When the (0 0 1) surface of intermetallic MgIn₈ (I4/mmm, #139) (4.9 Å thick film) is calculated with DFT (PBEsol), the surface energy γ is 0.52 J/m^2. When Ti2WCo3AlGe2 (Pm) is calculated with DFT (PBEsol) (remark: doubtful: the cell and its end members may not have kept one structure), the mixing enthalpy with respect to Amm2 Ti₂WCo₃Ge₃ and Amm2 Ti₂WCo₃Al₃ is 19.38 meV/atom. We ran r2SCAN meta-GGA on the (1 0 0) surface of intermetallic Ta₄W₃Mo₄ (C2/m, #12) (14.3 Å thick film) and found that its average DOS within approximately ±0.2 eV of the Fermi level is 0.746 states/eV per atom. We ran DFT (PBEsol) on calcium platinum germanide (CaPtGe) (P2₁3, #198) and found that its highest Γ-point phonon frequency of the simulation cell is 269.4 cm-1 and its Hill-averaged Poisson ratio is 0.447.